DFT results

r2SCAN+rVV10 gives AlMe2(OiPr) adsorbed on Si(111), with one H on each top Si atom (coverage 0.87 per nm², intact) a deformation energy of the substrate of 0.01 eV, an adsorbate strain energy (distortion/interaction analysis) of 0.07 eV, an adsorbate-surface interaction energy relative to the deformed fragments of -0.54 eV and a change in nonlocal dispersion energy on adsorption of -0.36 eV.
r2SCAN+rVV10 gives atomic F on OH-terminated amorphous Ta2O5 (4.7 OH nm⁻²) (coverage 0.79 per nm²) (remark: one small patch, and a learned potential made the glass; the surface is metastable, as it has a lower form) a deformation energy of the substrate of 2.98 eV, an adsorbate-surface interaction energy relative to the deformed fragments of -5.47 eV, a change in nonlocal dispersion energy on adsorption of -0.03 eV, a ZPE change on adsorption of 0.06 eV and an ω_max of the adsorbate (harmonic) of 580 cm-1.
r2SCAN+rVV10 gives HF adsorbed on AlN(10-10), with one OH on each top Al and one H on each top N (coverage 1.08 per nm², intact) (remark: the surface is metastable, as it has a lower form) a deformation energy of the substrate of 0.26 eV, an adsorbate strain energy (distortion/interaction analysis) of 0.23 eV, an adsorbate-surface interaction energy relative to the deformed fragments of -1.29 eV, a change in nonlocal dispersion energy on adsorption of -0.09 eV, a ZPE change on adsorption of 0.07 eV and an ω_max of the adsorbate (harmonic) of 2261 cm-1.
r2SCAN+rVV10 predicts that atomic F adsorbed on fluorinated α-Al2O3(0001), with 5.1 terminal F and 5.1 bridging F per nm² (coverage 0.73 per nm²) (remark: a bond of the surface opens) has a deformation energy of the substrate of 2.09 eV, an adsorbate-surface interaction energy relative to the deformed fragments of -3.48 eV, a change in nonlocal dispersion energy on adsorption of -0.08 eV, a ZPE change on adsorption of 0.06 eV and an ω_max of the adsorbate (harmonic) of 771 cm-1.
r2SCAN+rVV10 predicts that H2O2 adsorbate on a fluorinated m-ZrO2(-111) slab, 18.0 F atoms/nm² (coverage 0.75 per nm², intact) (remark: the surface is metastable, as it has a lower form; a bond of the surface opens) has a deformation energy of the substrate of 0.44 eV, an adsorbate strain energy (distortion/interaction analysis) of 0.04 eV, an adsorbate-surface interaction energy relative to the deformed fragments of -1.56 eV, a change in nonlocal dispersion energy on adsorption of -0.21 eV, a ZPE change on adsorption of 0.08 eV and an ω_max of the adsorbate (harmonic) of 3719 cm-1.
r2SCAN+rVV10 predicts that acetic acid adsorbed on bare TiN(100) (coverage 0.86 per nm², intact) has a deformation energy of the substrate of 0.14 eV, an adsorbate strain energy (distortion/interaction analysis) of 0.25 eV, an adsorbate-surface interaction energy relative to the deformed fragments of -1.60 eV and a change in nonlocal dispersion energy on adsorption of -0.26 eV.
r2SCAN+rVV10 predicts that atomic fluorine on clean a-InGaZnO4 (coverage 0.86 per nm²) (remark: one small patch, and a learned potential made the glass) has a deformation energy of the substrate of 2.05 eV, an adsorbate-surface interaction energy relative to the deformed fragments of -4.88 eV, a change in nonlocal dispersion energy on adsorption of -0.09 eV, a ZPE change on adsorption of 0.05 eV and an ω_max of the adsorbate (harmonic) of 584 cm-1.
r2SCAN+rVV10 predicts that TiCl4 on the bare (0001) facet of hexagonal La2O3 (coverage 0.83 per nm², intact) has a deformation energy of the substrate of 1.45 eV, an adsorbate strain energy (distortion/interaction analysis) of 2.64 eV, an adsorbate-surface interaction energy relative to the deformed fragments of -6.91 eV, a change in nonlocal dispersion energy on adsorption of -0.52 eV, a ZPE change on adsorption of 0.03 eV and an ω_max of the adsorbate (harmonic) of 804 cm-1.